First-principles data

compound & symmetry & case & theory & remark & result \\
\hline
wurtzite AlN & - & Be_Al-V_Al associate, charge -1, spin 3/2, about Cs symmetry, nucleus: Al with 4 N at 1.87 to 1.89 Å, 5.02 Å from the atom with the most spin & DD-PBE0 on HSE06 geometries & a state with opposed spins is lower; the ground state is unsure; the sign means little, as η is near 1 & e²qQ/h of ²⁷Al -2.91 MHz \\
alpha-Al2O3 & R-3c & Ag on Al's site, charge +1, spin 1/2, about C1 symmetry, nucleus: Al with 6 O at 1.82 to 1.99 Å, 2.85 Å from the atom with the most spin & HSE06 & - & e²qQ/h of ²⁷Al -2.29 MHz; asymmetry parameter η 0.36; atomic spin population (Voronoi partitioning) -0.003 electrons; PAW-sphere s spin population of the atom -0.001 electrons; spin-up minus spin-down p occupation in the atom's PAW sphere -0.001 electrons; Nd↑ − Nd↓ in the atom's PAW sphere -0.001 electrons \\